Computed values

Al2Rh3IrW2 (space group #65) by r²SCAN -> ρ 13.73 g/cm3, average nearest-neighbor distance 2.603 Å, cell parameter a 5.660 Å, cell parameter along the b axis 13.97 Å, c-axis length 5.645 Å
FeScO3 (space group #99) by r²SCAN+rVV10 -> ρ 4.148 g/cm3, average nearest-neighbor distance 1.929 Å, cell parameter a 3.518 Å, c-axis length 4.814 Å, average Sc-site bond length (4 nearest neighbors) 2.093 Å
HfGe (space group #71) by r²SCAN -> ρ 10.99 g/cm3, average nearest-neighbor distance 2.687 Å, cell parameter a 3.170 Å, cell parameter along the b axis 5.675 Å, c-axis length 8.436 Å, average Hf-site bond length (6 nearest neighbors) 2.808 Å
CBr2Te4 (space group Pna21) by r²SCAN+rVV10 -> ρ 5.003 g/cm3, average nearest-neighbor distance 2.345 Å, cell parameter a 22.14 Å, cell parameter along the b axis 4.348 Å, c-axis length 9.407 Å, mean distance between the Te site and its first-shell neighbors 2.338 Å
Ti3S5Te (space group P31m) by r²SCAN+D3(BJ) -> ρ 3.841 g/cm3, average nearest-neighbor distance 2.439 Å, cell parameter a 5.989 Å, c-axis length 6.005 Å, average Ti-site bond length (6 nearest neighbors) 2.475 Å
W6Cu7 (space group R-3m) by GGA-PBEsol -> ρ 15.13 g/cm3, average nearest-neighbor distance 2.475 Å, cell parameter a 4.778 Å, c-axis length 25.79 Å, mean distance between the Cu site and its first-shell neighbors 2.577 Å
TaTi4Ge5 (space group #123) by r²SCAN -> ρ 7.685 g/cm3, average nearest-neighbor distance 2.783 Å, cell parameter a 2.893 Å, c-axis length 18.99 Å, average Ge-site bond length (12 nearest neighbors) 2.825 Å
Al5Pt4Ta (space group #123) by r²SCAN -> ρ 12.29 g/cm3, average nearest-neighbor distance 2.667 Å, cell parameter a 2.961 Å, c-axis length 16.90 Å, average Pt-site bond length (8 nearest neighbors) 2.650 Å
Ba4SbO6 (space group #167) by r²SCAN -> ρ 6.203 g/cm3, average nearest-neighbor distance 2.393 Å, cell parameter a 10.47 Å, c-axis length 12.97 Å, average Sb-site bond length (6 nearest neighbors) 2.171 Å
SnMgAg2S4 (space group #121) by r²SCAN -> ρ 4.244 g/cm3, average nearest-neighbor distance 2.457 Å, cell parameter a 5.651 Å, c-axis length 11.94 Å, average Mg-site bond length (4 nearest neighbors) 2.466 Å
CoCr (space group #166) by r²SCAN -> ρ 8.695 g/cm3, average nearest-neighbor distance 2.453 Å, cell parameter a 2.453 Å, c-axis length 12.20 Å, shortest interatomic distance involving Co 2.453 Å
BaAu4Sb2 (space group R-3m) by r²SCAN -> ρ 11.21 g/cm3, average nearest-neighbor distance 2.854 Å, cell parameter a 4.739 Å, c-axis length 26.70 Å, mean distance between the Au site and its first-shell neighbors 3.037 Å